{"formula": "MgZnBiSbN4", "sg": "No. 7", "case": "+2% biaxial strain in the (001) plane", "xc": "r2SCAN meta-GGA", "strong-absorption onset (α = 10 μm⁻¹) [eV]": 1.947, "optical reflectance for 589 nm light [%]": 39.94, "optical constant n at 589 nm": 3.900, "imaginary refractive index (589 nm)": 1.401, "optical constant n at 193 nm": 2.074, "imaginary refractive index (193 nm)": 1.466}